Simulation summary

We ran HSE06+BSE on CaSeO4 (space group No. 31) and found that its binding energy of the lowest direct exciton is 2.388 eV, its energy of the lowest bright exciton is 5.086 eV and its refractive index at 589 nm with excitons is 1.762.